According to GFN1-xTB (tight binding), Pb3CdSe4 (I4/mmm, No. 139) has a lowest optical phonon frequency at Γ (imaginary shown as negative) of 36.07 cm⁻¹.